Calculated properties

Within HSE06+SOC, holes in Hg3CdS4 (space group I-42m) is found to have a Seebeck coefficient α for a doping density of 1e+18/cm³ at 900 K of 493 μV K⁻¹, a Seebeck coefficient α for a doping density of 1e+19/cm³ at 900 K of 511 μV K⁻¹, a Seebeck coefficient α for a doping density of 1e+20/cm³ at 900 K of 318 μV K⁻¹ and a Seebeck coefficient α for a doping density of 1e+21/cm³ at 900 K of 138 μV K⁻¹.
CB electrons in orthorhombic Ba2MgP2 (space group #36) was studied in HSE06+SOC, where its Seebeck coefficient α for a doping density of 1e+18/cm³ at 900 K equals -573 μV K⁻¹, its Seebeck coefficient α for a doping density of 1e+19/cm³ at 900 K equals -376 μV K⁻¹, its Seebeck coefficient α for a doping density of 1e+20/cm³ at 900 K equals -197 μV K⁻¹ and its Seebeck coefficient α for a doping density of 1e+21/cm³ at 900 K equals -94 μV K⁻¹.
P-type conduction in rhombohedral Ga2MgO6Sn (space group #146) was studied in r2SCAN+SOC, where its Seebeck coefficient α for a doping density of 1e+18/cm³ at 900 K equals 879 μV K⁻¹, its Seebeck coefficient α for a doping density of 1e+19/cm³ at 900 K equals 680 μV K⁻¹, its Seebeck coefficient α for a doping density of 1e+20/cm³ at 900 K equals 482 μV K⁻¹ and its Seebeck coefficient α for a doping density of 1e+21/cm³ at 900 K equals 286 μV K⁻¹.
P-type conduction in trigonal CdMg2O3 (space group #164) was studied in HSE06+SOC, where its Seebeck coefficient α for a doping density of 1e+18/cm³ at 900 K equals 892 μV K⁻¹, its Seebeck coefficient α for a doping density of 1e+19/cm³ at 900 K equals 694 μV K⁻¹, its Seebeck coefficient α for a doping density of 1e+20/cm³ at 900 K equals 496 μV K⁻¹ and its Seebeck coefficient α for a doping density of 1e+21/cm³ at 900 K equals 298 μV K⁻¹.
Within r2SCAN+SOC, p-type conduction in monoclinic Cu2GeS2Te2Zn (space group #5) (remark: The undoped crystal's own electrons and holes change the coefficient by 10 μV/K or more up to 10¹⁹ per cm³ at 600 K and up to 10²⁰ at 900 K, and the second set's often at heavier doping and lower temperature too. Those values, of which some even have their sign reversed, hang on the gap, and on giving electrons and holes the same relaxation time. r2SCAN usually makes a gap too narrow. HSE06 gives these bands a gap of 0.93 eV) is found to have a Seebeck coefficient α for a doping density of 1e+18/cm³ at 900 K of -102 μV K⁻¹, a Seebeck coefficient α for a doping density of 1e+19/cm³ at 900 K of 22 μV K⁻¹, a Seebeck coefficient α for a doping density of 1e+20/cm³ at 900 K of 300 μV K⁻¹ and a Seebeck coefficient α for a doping density of 1e+21/cm³ at 900 K of 161 μV K⁻¹.
CB electrons in tetragonal MgPt2Sb2Zr (space group #122) was studied in r2SCAN+SOC (remark: The undoped crystal's own electrons and holes change the coefficient by 10 μV/K or more up to 10¹⁸ per cm³ at 600 K and up to 10¹⁹ at 900 K, and the second set's often at heavier doping and lower temperature too. Those values, of which some even have their sign reversed, hang on the gap, and on giving electrons and holes the same relaxation time. HSE06 gives these bands a gap of 0.46 eV), where its Seebeck coefficient α for a doping density of 1e+18/cm³ at 900 K equals 23 μV K⁻¹, its Seebeck coefficient α for a doping density of 1e+19/cm³ at 900 K equals -135 μV K⁻¹, its Seebeck coefficient α for a doping density of 1e+20/cm³ at 900 K equals -188 μV K⁻¹ and its Seebeck coefficient α for a doping density of 1e+21/cm³ at 900 K equals -136 μV K⁻¹.
Within HSE06+SOC, CB electrons in rhombohedral LiSe2Y (space group #166) is found to have a Seebeck coefficient α for a doping density of 1e+18/cm³ at 900 K of -653 μV K⁻¹, a Seebeck coefficient α for a doping density of 1e+19/cm³ at 900 K of -455 μV K⁻¹, a Seebeck coefficient α for a doping density of 1e+20/cm³ at 900 K of -261 μV K⁻¹ and a Seebeck coefficient α for a doping density of 1e+21/cm³ at 900 K of -100 μV K⁻¹.
Within HSE06+SOC, CB electrons in hexagonal CrN2 (space group #187) is found to have a Seebeck coefficient α for a doping density of 1e+18/cm³ at 900 K of 21 μV K⁻¹, a Seebeck coefficient α for a doping density of 1e+19/cm³ at 900 K of -253 μV K⁻¹, a Seebeck coefficient α for a doping density of 1e+20/cm³ at 900 K of -274 μV K⁻¹ and a Seebeck coefficient α for a doping density of 1e+21/cm³ at 900 K of -123 μV K⁻¹.
P-type conduction in monoclinic AlCaO5Ta (space group #15) was studied in r2SCAN+SOC, where its Seebeck coefficient α for a doping density of 1e+18/cm³ at 900 K equals 823 μV K⁻¹, its Seebeck coefficient α for a doping density of 1e+19/cm³ at 900 K equals 625 μV K⁻¹, its Seebeck coefficient α for a doping density of 1e+20/cm³ at 900 K equals 427 μV K⁻¹ and its Seebeck coefficient α for a doping density of 1e+21/cm³ at 900 K equals 232 μV K⁻¹.
Within r2SCAN+SOC, CB electrons in orthorhombic GeIrNb (space group #62) (remark: The undoped crystal's own electrons and holes change the coefficient by 10 μV/K or more up to 10²¹ per cm³ at 300 K, up to 10²¹ at 600 K and up to 10²¹ at 900 K, and the second set's often at heavier doping and lower temperature too. Those values, of which some even have their sign reversed, hang on the overlap, and on giving electrons and holes the same relaxation time) is found to have a Seebeck coefficient α for a doping density of 1e+18/cm³ at 900 K of -3 μV K⁻¹, a Seebeck coefficient α for a doping density of 1e+19/cm³ at 900 K of -3 μV K⁻¹, a Seebeck coefficient α for a doping density of 1e+20/cm³ at 900 K of -4 μV K⁻¹ and a Seebeck coefficient α for a doping density of 1e+21/cm³ at 900 K of -12 μV K⁻¹.
P-type conduction in tetragonal F6Li2Pd (space group #136) was studied in r2SCAN+SOC (remark: The holes are so heavy that they may hop rather than move in bands, which the calculation assumes), where its Seebeck coefficient α for a doping density of 1e+18/cm³ at 900 K equals 858 μV K⁻¹, its Seebeck coefficient α for a doping density of 1e+19/cm³ at 900 K equals 660 μV K⁻¹, its Seebeck coefficient α for a doping density of 1e+20/cm³ at 900 K equals 462 μV K⁻¹ and its Seebeck coefficient α for a doping density of 1e+21/cm³ at 900 K equals 262 μV K⁻¹.
Within HSE06+SOC, CB electrons in monoclinic LiS3SbSr (space group #14) is found to have a Seebeck coefficient α for a doping density of 1e+18/cm³ at 900 K of -566 μV K⁻¹, a Seebeck coefficient α for a doping density of 1e+19/cm³ at 900 K of -369 μV K⁻¹, a Seebeck coefficient α for a doping density of 1e+20/cm³ at 900 K of -186 μV K⁻¹ and a Seebeck coefficient α for a doping density of 1e+21/cm³ at 900 K of -65 μV K⁻¹.
P-type conduction in hexagonal MoTe2 (space group #187) was studied in HSE06+SOC, where its Seebeck coefficient α for a doping density of 1e+18/cm³ at 900 K equals 606 μV K⁻¹, its Seebeck coefficient α for a doping density of 1e+19/cm³ at 900 K equals 503 μV K⁻¹, its Seebeck coefficient α for a doping density of 1e+20/cm³ at 900 K equals 309 μV K⁻¹ and its Seebeck coefficient α for a doping density of 1e+21/cm³ at 900 K equals 140 μV K⁻¹.
P-type conduction in cubic GaPtTa (space group #216) was studied in HSE06+SOC, where its Seebeck coefficient α for a doping density of 1e+18/cm³ at 900 K equals 747 μV K⁻¹, its Seebeck coefficient α for a doping density of 1e+19/cm³ at 900 K equals 550 μV K⁻¹, its Seebeck coefficient α for a doping density of 1e+20/cm³ at 900 K equals 354 μV K⁻¹ and its Seebeck coefficient α for a doping density of 1e+21/cm³ at 900 K equals 178 μV K⁻¹.
Within HSE06+SOC, CB electrons in orthorhombic LiO4PRb2 (space group #36) is found to have a Seebeck coefficient α for a doping density of 1e+18/cm³ at 900 K of -537 μV K⁻¹, a Seebeck coefficient α for a doping density of 1e+19/cm³ at 900 K of -340 μV K⁻¹ and a Seebeck coefficient α for a doping density of 1e+20/cm³ at 900 K of -158 μV K⁻¹.
CB electrons in monoclinic As4Ba2CaGa2 (space group #12) was studied in HSE06+SOC, where its Seebeck coefficient α for a doping density of 1e+18/cm³ at 900 K equals -177 μV K⁻¹, its Seebeck coefficient α for a doping density of 1e+19/cm³ at 900 K equals -300 μV K⁻¹, its Seebeck coefficient α for a doping density of 1e+20/cm³ at 900 K equals -212 μV K⁻¹ and its Seebeck coefficient α for a doping density of 1e+21/cm³ at 900 K equals -35 μV K⁻¹.